Simulation summary

Formula & Case & Functional & Remark & ²⁷Al isotropic hyperfine coupling constant [MHz] & ²⁷Al anisotropic hyperfine constant b (A∥ = a + 2b) [MHz] \\
\hline
w-aluminum nitride & Sc–Hf defect pair (ScAl–HfAl), charge 0, spin 1/2, about C1 symmetry, nucleus: Al with 4 N at 1.88 to 1.89 Å, 5.32 Å from the atom with the most spin & PBEsol on HSE06 geometries & the isotropic part lacks core polarization & 22.5 & 0.79 \\